Simulation summary

Cu₃Pt (Pm3̄m), (111) face, L12 structure, 17.0 Å slab, relaxed in the 1×1 cell, cut between atomic planes 2.13 Å apart, with Cu and Pt outermost on both sides, for the outermost Cu atom
functional: DFT-r2SCAN
vertical shift from the bulk lattice site (positive towards the vacuum): -0.02 angstrom
magnitude of the lateral shift from the unrelaxed bulk position: 0.03 angstrom
partial charge from Bader analysis: 0.18 e
d_min(Cu-Cu): 2.559 angstrom

vanadium (Im3̄m), (100) face, 16.4 Å slab, relaxed in the 1×1 cell, cut between atomic planes 1.49 Å apart, for the outermost V atom
functional: DFT-r2SCAN
remark: r2SCAN probably overstates the clean faces' magnetism
vertical shift from the bulk lattice site (positive towards the vacuum): -0.16 angstrom
magnitude of the lateral shift from the unrelaxed bulk position: 0.00 angstrom
partial charge from Bader analysis: -0.06 e
d_min(V-V): 2.484 angstrom
site-resolved magnetic moment: 0.92 μB

titanium nitride (Fm3̄m), open ledge along [112̄] on the (111) surface terminated by the Ti layer, unreconstructed, one layer high, from the vicinal (243) surface with terraces 8.9 Å wide, lowest-energy edge termination in PBEsol at midway chemical potentials, whose least coordinated atom is Ti with 3 neighbours, with 1 more N atom per period than the crystal and its terraces would have, mean over the Ti atoms with 3 neighbours within 2.53 Å
functional: DFT-PBEsol
outward displacement from the bulk position normal to the vicinal surface: -0.14 angstrom
mean signed deviation of bond lengths from their bulk values: -5.0 %
centre of the occupied d band (εd − EF): -2.67 eV

nickel disilicide, open ledge with line direction [112̄] on the (111)-oriented surface, fluorite structure, unreconstructed, terrace ending in a whole Si-Ni-Si layer, one layer high, from the vicinal (597) surface with terraces 13.3 Å wide, third lowest-energy edge termination in PBEsol at midway chemical potentials, whose least coordinated atom is Ni with 4 neighbours, with 1 fewer Si atom per period than the crystal and its terraces would have, mean over the Si atoms with 9 neighbours within 2.80 Å
functional: DFT-PBEsol
outward displacement from the bulk position normal to the vicinal surface: 0.03 angstrom
mean signed deviation of bond lengths from their bulk values: -0.3 %